According to r2SCAN+D3(BJ), KLi2Sb (R-3m) (remark: doubtful: it includes the strain energy of another functional's geometry) has an enthalpy of formation of -0.70 eV atom⁻¹.

According to DFT-r2SCAN, ordered PbS₀.₂₅Te₀.₇₅ (C2/m, no. 12) (uniaxial strain ∥ [010]: -0.75%) has a calculated bandgap energy of 0.94 eV.

According to DFT-PBEsol, Ga₆N₂P₂SbAs (P1, no. 1) has an average volume per atom of 18.2 Å^3/atom.

At the DFT-PBEsol level, the cesium magnesium lead telluride Cs₂MgPbTe₄ (I4̄2m, no. 121) shows an average volume per atom of 38.1 Å^3/atom.

At the DFT-HSE06 level, MnHgS2 (P3m1) shows an enthalpy of formation of -0.70 eV atom⁻¹.

According to DFT-HSE06, ScInGaAl intermetallic (Pmmm, no. 47) has a θ_D from the mean sound velocity of 334.3 K.

According to DFT-PBEsol, the silver boride AgB (I4/mmm, no. 139) (remark: without LO-TO splitting) has a maximum zone-center phonon frequency (no LO-TO splitting) of 985 cm-1.

At the SevenNet-l3i5 (machine-learned potential) level, SbGa₃N₃As (P3m1, no. 156) (remark: doubtful: it relaxed to a cell whose proportions differ from the given one's by over 8%; without LO-TO splitting) shows a maximum zone-center phonon frequency (no LO-TO splitting) of 586 cm-1.

At the DFT-HSE06 level, the mercury lead tin telluride HgPb₂Sn₃Te₆ (C2/m, no. 12) shows a calculated bandgap energy of 0.00 eV.

According to DFT (LDA), Ba₂TiS₂Te₂ (I4/mmm, no. 139) (using the Ba₂ZrS₂Te₂ cell parameters) has a mean density of states in a window of roughly ±0.2 eV centred on E_F of 0.291 states/eV per atom.

According to r2SCAN+rVV10, the gallium bismuth selenide GaBiSe (P2₁/m, no. 11) (using the AlBiSe cell parameters) has a calculated minimum direct energy gap of 0.714 eV.

According to sX-LDA, B₃P₂Sb (P3m1, no. 156) (under biaxial strain of +1.5% in the (0001) plane) has a calculated bandgap energy of 0.65 eV.

According to DFT-PBEsol, ordered Mg₀.₅Zn₀.₅Sr (P4/mmm, no. 123) has a mean density of states in a window of roughly ±0.2 eV centred on E_F of 0.715 states/eV per atom, a mean Fermi velocity ⟨v_F⟩ of 4.078 10⁵ m/s, a modulus of rigidity (Hill average) of 15.91 GPa, a Young's modulus (Voigt–Reuss–Hill average) of 39.18 GPa, a single-crystal elastic constant C11 of 40.53 GPa and a single-crystal elastic constant C12 of 15.33 GPa.

According to optPBE-vdW, Ba₂PdCu intermetallic (R3m, no. 160) has an average volume per atom of 37.0 Å^3/atom.

At the DFT-HSE06 level, ordered PbSe₀.₅Te₀.₅ (R3̄m, no. 166) (under biaxial strain of +3% in the (0001) plane) shows an average volume per atom of 32.8 Å^3/atom.

At the DFT-r2SCAN level, Sc₂PdAl₃ intermetallic (R3̄m, no. 166) shows an average volume per atom of 17.5 Å^3/atom.